Simulation summary

clean Ru(0001), H2O adsorbed on a full inhibitor layer of 3-hexyne (bound by hexyne → C6H9* + ½ H2; 3.2 per nm²), supercell area of 1.57 nm²
functional: r2SCAN+rVV10
shortest O–Ru distance between the molecule and the surface (O in the molecule, Ru in the surface): 2.24 Å
net QTAIM (Bader) charge of the adsorbed species: 0.00 e